DFT results

r²SCAN + T-matrix and Boltzmann transport predicts that a Ga atom occupying a C lattice site in 3C-silicon carbide (1×10²⁰ cm⁻³ of defects in the -1 charge state, neglecting phonon-carrier scattering) (remark: this method missed its lab check on dopants that give free carriers; the defect's scattering is probably a little low; may not be converged in the phonon mesh) has a κ_L reduction at 300 K of 58 % and a 300 K thermal resistivity rise due to defects of 2.7 m K/kW.